First-principles data

Q: What does r2SCAN meta-GGA give for orthorhombic iron cobalt germanide (Fe₃Co₂Ge₃) (Cmcm)?
A: The density is 8.42 g/cm³, the energy above competing phases is 167 meV/atom, the cohesive energy is 4.35 eV/atom and the states at Fermi level is 0.47 per eV per atom.

Q: What does r2SCAN meta-GGA give for trigonal lead bismuth oxide (PbBi₂O₆) (P3̄1m)?
A: The density is 8.30 g/cm³ and the cohesive energy is 3.70 eV/atom.